DFT results

Cu4Ca2SiGeS8 [Amm2] by SevenNet-l3i5 (machine-learned potential) → frequency of the lowest Γ-point optical mode (negative values denote imaginary frequencies) 39.96 cm^-1
Te2As2Se [R-3m] by PET-MAD-S 1.6+D3(BJ) (machine-learned potential) → frequency of the lowest Γ-point optical mode (negative values denote imaginary frequencies) 36.24 cm^-1
fluorite-type AmO$_2$, (001) plane strained biaxially by +2.25%, remaining dimensions unchanged by GGA-PBEsol → frequency of the lowest Γ-point optical mode (negative values denote imaginary frequencies) 302.9 cm^-1
Au2InSn4 [R-3m] by PET-OMAD-S (machine-learned potential) → frequency of the lowest Γ-point optical mode (negative values denote imaginary frequencies) 26.01 cm^-1
tetragonal MnGe$_4$Se$_5$ [I4] by GGA-PBEsol (remark: not the ground state) → frequency of the lowest Γ-point optical mode (negative values denote imaginary frequencies) 37.29 cm^-1
CdO [Fm-3m], +1.5% uniaxial strain along [001] by PET-OMAD-S (machine-learned potential) → frequency of the lowest Γ-point optical mode (negative values denote imaginary frequencies) 222.4 cm^-1
orthorhombic ordered Nb$_{0.25}$Ta$_{0.75}$B [Pmm2] by MACE-MPA-0 (machine-learned potential) → frequency of the lowest Γ-point optical mode (negative values denote imaginary frequencies) 120.9 cm^-1
γ-ZrH [P4$_2$/mmc], ε$_{biax}$ = +1.6% in the (001) plane by GGA-PBEsol → frequency of the lowest Γ-point optical mode (negative values denote imaginary frequencies) 145.0 cm^-1